Crystal, Symmetry, Theory, Splitting of the top two valence bands [eV]
K5PO4F2, "Amm2, No. 38", r2SCAN, 0.00
Cs2TeS4, "C2/m, No. 12", r²SCAN+rVV10, 0.37
C29H32N4O4, "I-4, No. 82", r²SCAN+rVV10, 0.00
C6H7IN2S, "P-1, No. 2", r²SCAN+rVV10, 0.02
RbCsSe5, "Cm, No. 8", r²SCAN+rVV10, 0.68
magnesium selenide, "P63/m, No. 176", r²SCAN+rVV10, 0.00
RhCdF5, "C2/c, No. 15", r2SCAN, 0.07
ZrNa2S3, "C2/m, No. 12", r2SCAN, 0.00